Measurements on Au (Fm-3m) find a mean surface energy of 1.35 J/m² (solid-vapor). EAM (force field) gives a (110)-oriented Au surface (space group #229) (d$_{slab}$ = 4.6 Å) a surface energy of 0.9 J m⁻².
PW91 gives a (11-20)-oriented HfWC surface (space group #156) (d$_{slab}$ = 6.2 Å) (remark: doubtful: it includes the strain energy of another functional's geometry) a surface energy of 3.1 J m⁻².
PET-OMat-S (machine-learned potential) predicts that the (100) surface of CoNiAl2 (space group Pmma) (8.1 Å film) has a surface energy of 1.7 J m⁻².
SevenNet-0 (machine-learned potential) gives a (010)-oriented NbAs$_{2}$ surface (space group #12) (d$_{slab}$ = 5.1 Å) a surface energy of 1.2 J m⁻².
MS2 predicts that a (11-20)-oriented HfZr surface (space group #187) (d$_{slab}$ = 9.5 Å) (remark: doubtful: it includes the strain energy of another functional's geometry) has a surface energy of 2.0 J m⁻².
PET-MAD-S 1.6 (machine-learned potential) gives a (0001)-oriented Zr$_{3}$N$_{2}$ surface (space group #167) (d$_{slab}$ = 7.9 Å) a surface energy of 2.6 J m⁻².
EAM (force field) gives a (11-20)-oriented CoFe surface (space group #166) (d$_{slab}$ = 7.4 Å) a surface energy of 2.0 J m⁻².
WC gives a (001)-oriented CrB-type TaB surface (d$_{slab}$ = 6.3 Å) (remark: doubtful: it includes the strain energy of another functional's geometry) a surface energy of 3.8 J m⁻².
optB86b-vdW gives a (0001)-oriented alpha-quartz GeO$_{2}$ surface (d$_{slab}$ = 5.8 Å) (remark: doubtful: it includes the strain energy of another functional's geometry) a surface energy of 1.7 J m⁻².
DFT (PBE) predicts that a (11-20)-oriented InGaAsSb surface (space group #156) (d$_{slab}$ = 8.7 Å) has a surface energy of 0.2 J m⁻².
DFT (PBE) predicts that a (11-20)-oriented In$_{2}$PSb surface (space group #156) (d$_{slab}$ = 4.4 Å) (remark: doubtful: it includes the strain energy of another functional's geometry) has a surface energy of 0.3 J m⁻².
EAM (force field) gives a (110)-oriented TaMo$_{4}$ surface (space group #87) (d$_{slab}$ = 5.0 Å) a surface energy of 2.5 J m⁻².
PET-MAD-S 1.6 (machine-learned potential) gives the (010) surface of Si5C3 (space group Cm) (8.0 Å film) (remark: doubtful: the cells may differ in a second way, such as a distortion that only some of them made, so their differences needn't come from the stated change) a surface energy of 1.3 J m⁻².
PET-OMat-S (machine-learned potential) gives a (100)-oriented Ga$_{4}$AlAs$_{5}$ surface (space group #82) (d$_{slab}$ = 13.5 Å) a surface energy of 0.9 J m⁻².
DFT (PBEsol) gives a (111)-oriented CuAl$_{3}$ surface (space group #221) (d$_{slab}$ = 9.1 Å) (remark: doubtful: it includes the strain energy of another functional's geometry) a surface energy of 0.9 J m⁻².
CHGNet 0.3.0 (machine-learned potential) gives a (11-20)-oriented alpha-CuGaO$_{2}$ surface (d$_{slab}$ = 8.9 Å) a surface energy of 0.6 J m⁻².